compound; space group; system; functional; calculated minimum vertical band gap [eV]
trigonal Al₃NP₂; P3m1; at 10 GPa; B3PW91; 1.476
trigonal BiZnRbF₆; P312; -; HSE06; 6.093